{"compound": "SrNiC", "space_group": "Cm, #8", "method": "r2SCAN meta-GGA", "density [g/cm³]": 4.90, "energy above competing phases [meV/atom]": 87, "cohesive energy [eV/atom]": 4.76, "states at Fermi level [per eV per atom]": 0.49}
{"compound": "TlSbSe2", "space_group": "P21/m", "method": "r2SCAN+rVV10", "density [g/cm³]": 7.15, "cohesive energy [eV/atom]": 3.02}